First-principles data

r2SCAN+rVV10 gives C₁₀H₁₄Cl₂N₄OZn [P1̄] an electron density of states mass of 9.5 m_e, an effective density of conduction states at 300 K of 7.4e+20 per cm³, a distance to the next conduction band of 0.01 eV, a hole mass of 19 m_e, a hole density of states mass of 17 m_e and an effective density of valence states at 300 K of 1.7e+21 per cm³.
r2SCAN predicts that Ba3GeO5 [P4/ncc] has an electron density of states mass of 0.44 m_e, an effective density of conduction states at 300 K of 7.4e+18 per cm³, a distance to the next conduction band of 0.15 eV, a hole mass of 1.5 m_e, a hole density of states mass of 9.2 m_e and an effective density of valence states at 300 K of 7e+20 per cm³.
r2SCAN+rVV10 gives KAg2AsCl6 [R3] an electron density of states mass of 1.9 m_e, an effective density of conduction states at 300 K of 6.3e+19 per cm³, a distance to the next conduction band of 0.21 eV, a hole mass of 2.8 m_e, a hole density of states mass of 11 m_e and an effective density of valence states at 300 K of 9.2e+20 per cm³.
r2SCAN+U+rVV10 gives Na₆MnBr₆Cl₂ [Fm3̄m] an electron density of states mass of 1.9 m_e, an effective density of conduction states at 300 K of 6.7e+19 per cm³, a distance to the next conduction band of its spin of 0.00 eV, a hole mass of 2.3 m_e, a hole density of states mass of 3.0 m_e and an effective density of valence states at 300 K of 1.3e+20 per cm³.
r2SCAN+rVV10 predicts that PtC₁₀N₂H₁₀Cl₂ [P1̄] has an electron density of states mass of 1.5 m_e, an effective density of conduction states at 300 K of 4.5e+19 per cm³, a distance to the next conduction band of 0.50 eV, a hole density of states mass of 27 m_e, an effective density of valence states at 300 K of 3.6e+21 per cm³ and a distance to the next valence band of 0.29 eV.
r2SCAN+U gives Ba₃Cr₂O₆ [R3̄c] an electron density of states mass of 6.2 m_e, an effective density of conduction states at 300 K of 3.9e+20 per cm³, a distance to the next conduction band of its spin of 0.00 eV, a distance to the conduction bottom of the other spin of 0.49 eV, a hole mass of 8.6 m_e and a hole density of states mass of 15 m_e.
r2SCAN gives LiScOSe [I4̄m2] an electron density of states mass of 2.2 m_e, an effective density of conduction states at 300 K of 8.4e+19 per cm³, a distance to the next conduction band of 0.12 eV, a hole mass of 0.64 m_e, a hole density of states mass of 3.2 m_e and an effective density of valence states at 300 K of 1.4e+20 per cm³.
r2SCAN+rVV10 predicts that TlSb(CO3)2 [C2/c] has an electron density of states mass of 1.0 m_e, an effective density of conduction states at 300 K of 2.7e+19 per cm³, a distance to the next conduction band of 0.69 eV, a hole mass of 1.6 m_e, a hole density of states mass of 3.3 m_e and an effective density of valence states at 300 K of 1.5e+20 per cm³.
r2SCAN predicts that TmAcW2N6 [C2/c] has an electron density of states mass of 3.8 m_e, an effective density of conduction states at 300 K of 1.9e+20 per cm³, a distance to the next conduction band of 0.00 eV, a hole mass of 1.3 m_e, a hole density of states mass of 1.3 m_e and an effective density of valence states at 300 K of 3.6e+19 per cm³.
r2SCAN+rVV10 predicts that Ag₂SnSe₃ [Cmc2₁] has an electron density of states mass of 0.050 m_e, an effective density of conduction states at 300 K of 2.8e+17 per cm³, a distance to the next conduction band of 1.05 eV, a hole mass of 1.2 m_e, a hole density of states mass of 2.8 m_e and an effective density of valence states at 300 K of 1.2e+20 per cm³.
r2SCAN gives TlPaF6 [R-3m] an electron density of states mass of 37 m_e, an effective density of conduction states at 300 K of 5.7e+21 per cm³, a distance to the next conduction band of 0.53 eV, a hole mass of 0.98 m_e, a hole density of states mass of 1.0 m_e and an effective density of valence states at 300 K of 2.5e+19 per cm³.
r2SCAN predicts that Ag₂O₃ (silver(III) oxide) [Fdd2] has an electron density of states mass of 2.4 m_e, an effective density of conduction states at 300 K of 9.4e+19 per cm³, a distance to the next conduction band of 0.43 eV, a hole mass of 4.1 m_e, a hole density of states mass of 6.2 m_e and an effective density of valence states at 300 K of 3.8e+20 per cm³.
r2SCAN+rVV10 gives KYPuCl₆ [P3̄1c] an electron density of states mass of 4.1 m_e, an effective density of conduction states at 300 K of 2.1e+20 per cm³, a distance to the next conduction band of its spin of 0.00 eV, a distance to the conduction bottom of the other spin of 0.16 eV, a hole density of states mass of 26 m_e and an effective density of valence states at 300 K of 3.2e+21 per cm³.
r2SCAN predicts that Li2PuSbS4 [P2/m] has an electron density of states mass of 20 m_e, an effective density of conduction states at 300 K of 2.2e+21 per cm³, a distance to the next conduction band of its spin of 0.10 eV, a hole mass of 1.2 m_e, a hole density of states mass of 1.1 m_e and an effective density of valence states at 300 K of 2.9e+19 per cm³.
r2SCAN+U gives MgFeRhO4 [P4122] an electron density of states mass of 18 m_e, an effective density of conduction states at 300 K of 1.9e+21 per cm³, a distance to the next conduction band of its spin of 0.00 eV, a hole mass of 3.6 m_e, a hole density of states mass of 3.4 m_e and an effective density of valence states at 300 K of 1.5e+20 per cm³.
r2SCAN predicts that YAgSnS₃ [C2/m] has an electron density of states mass of 0.31 m_e, an effective density of conduction states at 300 K of 4.3e+18 per cm³, a distance to the next conduction band of 0.63 eV, a hole mass of 0.38 m_e, a hole density of states mass of 0.41 m_e and an effective density of valence states at 300 K of 6.5e+18 per cm³.
r2SCAN+rVV10 predicts that RbGeBr2Cl [P4/mmm] has an electron density of states mass of 0.57 m_e, an effective density of conduction states at 300 K of 1.1e+19 per cm³, a distance to the next conduction band of 0.00 eV, a hole mass of 0.054 m_e, a hole density of states mass of 0.050 m_e and an effective density of valence states at 300 K of 2.8e+17 per cm³.
r2SCAN+rVV10 predicts that BiAlTe₃ [P2₁/m] has an electron density of states mass of 0.57 m_e, an effective density of conduction states at 300 K of 1.1e+19 per cm³, a distance to the next conduction band of 0.58 eV, a hole mass of 0.67 m_e, a hole density of states mass of 1.5 m_e and an effective density of valence states at 300 K of 4.5e+19 per cm³.
Experiment gives GaSe (P63/mmc) a hole mass of 0.2 m_e (hexagonal, along c). r2SCAN+rVV10 gives β-GaSe [P63/mmc] an electron density of states mass of 0.60 m_e, an effective density of conduction states at 300 K of 1.2e+19 per cm³, a distance to the next conduction band of 0.03 eV, a hole mass of 0.38 m_e, a hole density of states mass of 0.73 m_e and an effective density of valence states at 300 K of 1.6e+19 per cm³.
r2SCAN predicts that K3PaV2S6 [C2/m] has an electron density of states mass of 33 m_e, an effective density of conduction states at 300 K of 4.7e+21 per cm³, a distance to the next conduction band of its spin of 0.14 eV, a hole mass of 30 m_e, a hole density of states mass of 29 m_e and an effective density of valence states at 300 K of 3.9e+21 per cm³.
As measured, TiO2 (anatase, I41/amd) has a hole mass of 0.8 m_e. r2SCAN predicts that TiO₂ (titanium dioxide) [Pnma] has an electron density of states mass of 4.5 m_e, an effective density of conduction states at 300 K of 2.4e+20 per cm³, a distance to the next conduction band of 0.00 eV, a hole mass of 3.3 m_e, a hole density of states mass of 6.2 m_e and an effective density of valence states at 300 K of 3.9e+20 per cm³.
r2SCAN predicts that Ca₄Bi₂O₉ [P2₁/c] has an electron density of states mass of 0.85 m_e, an effective density of conduction states at 300 K of 2e+19 per cm³, a distance to the next conduction band of 0.00 eV, a hole mass of 5.6 m_e, a hole density of states mass of 6.4 m_e and an effective density of valence states at 300 K of 4.1e+20 per cm³.
r2SCAN predicts that ZrCuSiAs-type LaZnAsO has an electron density of states mass of 0.33 m_e, an effective density of conduction states at 300 K of 4.8e+18 per cm³, a distance to the next conduction band of 0.69 eV, a hole mass of 0.44 m_e, a hole density of states mass of 1.6 m_e and an effective density of valence states at 300 K of 5.1e+19 per cm³.
r2SCAN predicts that Zn₂PCl [I4̄2d] has an electron density of states mass of 0.22 m_e, an effective density of conduction states at 300 K of 2.6e+18 per cm³, a distance to the next conduction band of 0.89 eV, a hole mass of 1.0 m_e, a hole density of states mass of 3.2 m_e and an effective density of valence states at 300 K of 1.4e+20 per cm³.